## ordered Sn0.25Ge0.5Si0.25 (Pc)
r2SCAN results
net magnetic moment: 0.0 μB/atom

## In2HgLi2S5 (Cm)
r2SCAN results
net magnetic moment: 0.0 μB/atom

## Hf5Hg4N4 (P-3m1)
r2SCAN results
net magnetic moment: 0.0 μB/atom

## Pb4Au3NiSc4 (P63mc)
r2SCAN results
net magnetic moment: 0.0 μB/atom

## AlCuRb2As2 (Ibam)
r2SCAN+rVV10 results
net magnetic moment: 0.0 μB/atom

## TcPt14CuO16 (P-1)
r2SCAN results
remark: the magnetic order is undecided
net magnetic moment: 0.1 μB/atom

## KPbBiTeO6 (P21)
r2SCAN results
net magnetic moment: 0.0 μB/atom

## behierite (TaBO4)
r2SCANh results
net magnetic moment: 0.0 μB/atom

## Ti9BaC6O6 (C2/m)
r2SCAN results
net magnetic moment: 0.0 μB/atom

## Au3IrZr2 (Amm2)
r2SCAN results
net magnetic moment: 0.0 μB/atom

## YCa2KTe4 (Cmmm)
r2SCAN+rVV10 results
net magnetic moment: 0.0 μB/atom

## Pt5Ni (Cmmm)
r2SCAN results
net magnetic moment: 0.4 μB/atom

## Y4SbAs3 (Pm-3m)
r2SCAN+rVV10 results
net magnetic moment: 0.0 μB/atom

## InClF2 (P3221)
r2SCAN+rVV10 results
net magnetic moment: 0.0 μB/atom

## RaO2 (I4/mmm)
r2SCAN results
net magnetic moment: 0.0 μB/atom

## Ta3MnS6 (Cmc21)
r2SCAN+rVV10 results
net magnetic moment: 0.0 μB/atom

## UCaB4C4 (P4/mnc)
r2SCAN results
net magnetic moment: 0.0 μB/atom

## Rh4Cs2SiAs3 (Amm2)
r2SCAN results
net magnetic moment: 0.0 μB/atom

## AlRh2Nd2 (C2/c)
r2SCAN results
remark: 4f moments left out
net magnetic moment: 0.0 μB/atom

## NaGaPO4F (C2/c)
r2SCAN results
net magnetic moment: 0.0 μB/atom

## Nb11N14 (R3)
r2SCAN results
net magnetic moment: 0.0 μB/atom

## Au3Nb8N4 (R3m)
r2SCAN results
net magnetic moment: 0.0 μB/atom

## CuMo2O6 (P-1)
r2SCAN+U results
remark: the magnetic order is undecided
net magnetic moment: 0.0 μB/atom

## Al7Ag2Ca3 (R-3m)
r2SCAN results
net magnetic moment: 0.0 μB/atom

## Sc2SiO5 (Pnnm)
r2SCAN results
net magnetic moment: 0.0 μB/atom

## CdAg2SiSe2S2 (C2)
HSE06 results
net magnetic moment: 0.0 μB/atom

## cubic TaKO3
HSE06 results
net magnetic moment: 0.0 μB/atom

## MnAg2TeO6 (P-31c)
r2SCAN+U results
remark: the magnetic order is undecided
net magnetic moment: 0.0 μB/atom

## GeTa2Te4 (Pnnm)
r2SCAN+rVV10 results
net magnetic moment: 0.0 μB/atom

## Ta7LiNaC6N2 (P3m1)
r2SCAN results
net magnetic moment: 0.0 μB/atom

## Pt4Co5 (I4/mmm)
r2SCAN results
net magnetic moment: 1.3 μB/atom

## Zr4Mg3LiN8 (P-4m2)
r2SCAN results
net magnetic moment: 0.1 μB/atom